amorphous HfO₂ surface bearing 6.7 OH groups per nm², H2O adsorbed on a full inhibitor layer of ethanethiol (bound by EtSH + OH* → C2H5S* + H2O; 3.3 per nm²), surface cell area 1.19 nm²
functional: r2SCAN+rVV10
remark: one patch of a glass that a learned potential made; the reference surface relaxed to a lower form
entropy change upon adsorption within the harmonic approximation, T = 250 °C, p = 1 bar: -143 J/(mol K)

bare TiN(100) surface, reaction [C4H9S]* + TiI4 → I* + [C4H9S]TiI3 at a full inhibitor layer of butanethiol (bound by BuSH → C4H9S* + ½ H2; 5.6 per nm²), lateral cell area 1.78 nm², under 10 Pa of gas
functional: transition-state theory on rev-vdW-DF2//r2SCAN+rVV10
remark: not checked against measurements; from a constrained structure, not a true saddle; its electronic state is in doubt; the reference layer relaxed to a lower form; the top may be a constrained point on the way into the layer; with estimated vibrations
log10[k(400 °C)/s⁻¹] for the adsorbed precursor state reacting: -18.8

amorphous SiO₂ surface bearing 4.1 OH groups per nm², reaction C4H7O2* + H2 → nPrCOOH + H* at a full inhibitor layer of butanoic acid (bound by nPrCOOH + OH* → C4H7O2* + H2O; 3.4 per nm²), surface cell area 1.45 nm²
functional: r2SCAN+rVV10
remark: this method missed its lab check on layers' densities and losses; a lower path may exist; one patch of a glass that a learned potential made; the saddle covers only part of the step; the slab has a lower form
surface reaction barrier starting from the adsorbed state: 1.48 eV
ΔE‡ relative to the separated reactants: 1.39 eV

bare Ru(0001), TiBr4 adsorbed on a full inhibitor layer of aniline (bound by aniline → C6H6N* + ½ H2; 1.9 per nm²), less one molecule per cell,, 1.57 nm² cell, gas at 10 Pa
functional: transition-state theory on optB88-vdW//r2SCAN+rVV10
remark: not checked against measurements; a better pose may have been missed; with estimated vibrations
lg θ_eq for molecular adsorption at 400 °C, with no reactions considered: -4.7